First-principles data

La5Pd2Sb in I4/mcm by r2SCAN meta-GGA (remark: the magnetic order is undecided) -> largest atom-resolved magnetic moment 0.08 μ_B, saturation magnetization 0.04 T, absolute spin polarisation at the Fermi level 1 %, energy gain of the FM state over the most stable alternative spin configuration 4 meV per magnetic atom